First-principles data

r2SCAN+rVV10 predicts that the polar Pca2₁ phase of ZrO2 with 12.5 cat.% Gd and 12.5 cat.% Ta (zero external stress, random alloy modelled by one Zr24Gd4Ta4O64 SQS) has an effective coordination number of gadolinium of 6.7, an average bond length of Gd of 2.290 angstrom, an effective coordination number of zirconium of 6.7, an average bond length of Zr of 2.148 angstrom, an effective coordination number of tantalum of 6.3 and an average bond length of Ta of 2.035 angstrom. r2SCAN + transition-state theory with r2SCAN vibrations predicts that Cu_i in AlCu3 in #59 (axes labelled so that a is shorter than b) (remark: this method missed its lab check on diffusion in compounds; the barrier is too low for transition-state theory) has a lg D of the migrating defect in the [010] direction (b axis), D in cm² s⁻¹, 300 °C of -2.4. rev-vdW-DF2 predicts that a 3-layer stack of GaSe in AbbA BccB AbbA stacking (sites lettered from the bottom, anions in capitals) (remark: not checked against measurements) has a distance between neighboring atomic planes at the interface of layers 1 and 2 from the bottom of 3.219 angstrom and a distance between neighboring atomic planes at the interface of layers 2 and 3 from the bottom of 3.219 angstrom. r2SCAN predicts that N_O–V_O in ferroelectric orthorhombic HfO2 (minimum-energy configuration at every charge state) (remark: the supercell may bias an open shell's anisotropy; not checked against measurements) has a lowest principal value of the force dipole tensor at defect charge q = 0 (positive when it dilates the crystal) of -3.1 eV, an intermediate eigenvalue of the elastic dipole tensor in charge state 0 (positive for lattice expansion) of 0.9 eV and a largest eigenvalue of the defect force-dipole tensor at charge 0 (positive when the defect expands the lattice) of 4.7 eV.